| formula | symmetry | case | functional | remark | result |
|---|---|---|---|---|---|
| LiCoZr2F11 | C2/m | - | PBE+U | - | maximum atom-resolved spin moment 2.810 μ_B |
| WTe2 | - | sheet, uniaxially strained in-plane by -1.6%, normal to a shortest lattice vector | PBE | without LO-TO splitting | highest-frequency Γ mode without LO–TO splitting 238 cm-1 |
| Ge2TiSbTe5 | P3m1, no. 156 | uniaxial strain ∥ [11-20]: -1% | rev-vdW-DF2 | - | maximum atom-resolved spin moment 0.810 μ_B; strain energy 0.573 meV/atom; uniaxial stress (tension positive) -0.571 GPa |
| ordered Sn0.5Ge0.5Sb4Se7 | P2/m, no. 10 | - | PET-OMat-S (machine-learned potential) | doubtful: it includes the strain energy of another functional's geometry | E_form -0.26 eV/atom |